Within r2SCAN+rVV10, Bi4Zn2Sr3(001) surface (C2/m, #12) is found to have a surface energy of 0.5 J/m².
Within DFT-r2SCAN, AuPd3Mg2(131) surface (Cmmm, #65) is found to have a surface energy of 1.3 J/m².
FeCoSi (P-3m1) was studied in DFT-r2SCAN, where its formation energy equals -0.3 eV per atom.
Cu17Sc2 (R-3m, #166) was studied in r2SCAN, quasi-harmonic to first order, where its mean linear thermal expansion at 300 K by r2SCAN equals 14.6 10⁻⁶/K, its mean linear thermal expansion from 300 to 1000 K by r2SCAN equals 15.3 10⁻⁶/K, its mean Grüneisen parameter at 300 K by r2SCAN equals 1.96 and its thermal pressure coefficient at 300 K by r2SCAN equals 6.00 MPa/K.
Within DFT-HSE06, Zn4OS3 (P-43m, #215) is found to have a lattice thermal conductivity in its best direction at 300 K by the Boltzmann equation in HSE06 of 21.12 W/(m K).
Within DFT-r2SCAN, Rh6La2B(111) surface (Fm-3m, #225) is found to have a surface energy of 1.6 J/m².
Within r2SCAN+U, V4MgCu3O14 (P1, #1) (remark: the magnetic order is undecided) is found to have a magnetic moment of 0.0 μB per atom.
Within DFT-r2SCAN, Ta2Ba5O10(110) surface (Cmc2_1, #36) is found to have a surface energy of 0.7 J/m².
Within the Boltzmann equation for a metal (r2SCAN, scaled by Ziman's formula, with PBEsol's spin-orbit correction), Heusler Cu2HfAl (Fm-3m) is found to have a phonon-limited resistivity at 77 K by Ziman's formula in r2SCAN, with any correction for spin-orbit coupling of 2.48 μΩ cm.
Within Boltzmann equation in r2SCAN, with Ga's mass set to 114.8, Ga2Pd (Fm-3m, #225) (temperature: 300, mass of: Ga, mass: 114.8) (remark: without scattering by electrons; metallic, and in good metals electrons carry most of the heat; the lattice part leaves out scattering by electrons, so may be too high) is found to have a lattice thermal conductivity along b at 300 K by the Boltzmann equation in r2SCAN, with one element's mass changed of 1.53 W/(m K) and a lattice thermal conductivity along c at 300 K by the Boltzmann equation in r2SCAN, with one element's mass changed of 1.53 W/(m K).
Within DFT-HSE06, LaPN2 (C2/c) is found to have a calculated band gap of 1.8 eV.
Ba2VN3 (Cmce) was studied in r2SCAN+rVV10, where its calculated band gap equals 1.8 eV.
Within DFT-r2SCAN, Mn3Ca8N8 (C2/m, #12) is found to have a density of 3.25 g/cm³, an energy above competing phases of 39 meV/atom, a cohesive energy of 4.39 eV/atom and a states at Fermi level of 0.26 per eV per atom.
Within Boltzmann transport at a constant relaxation time (r2SCAN's bands fitted to HSE06's, with spin-orbit coupling), AgTl3Te2 (P2_1/c, #14) (temperature: 300, bands: hse06, doping: 19) is found to have a Seebeck coefficient with 10¹⁹ electrons per cm³ at 300 K from the bands alone of -149 μV/K, a conductivity mass with 10¹⁹ electrons per cm³ at 300 K of 0.19 mₑ, a complexity factor with 10¹⁹ electrons per cm³ at 300 K of 1.8, a peak power factor with electrons at 300 K for 10 fs of 10.7 μW/(cm K²), a peak power factor with electrons at 300 K for 10 fs along the best axis of 14.2 μW/(cm K²) and a ratio of the best axis's peak power factor with electrons at 300 K to the worst axis's at that doping of 1.7.
Within DFT-r2SCAN, Zn10YCa(001) surface (Pmmm, #47) is found to have a surface energy of 1.1 J/m².
Within DFT-r2SCAN, Mg2SnGeN4 (I-42m) is found to have a calculated band gap of 1.7 eV.